crystal, symmetry, theory, result
TaB, Cmcm, DFT (r2SCAN), energy of formation -0.88 eV/atom
Hf1 K1 O4 Rb1, No. 14, DFT (r2SCAN), density 5.10 g/cm³; energy above competing phases 40 meV/atom; cohesive energy 5.10 eV/atom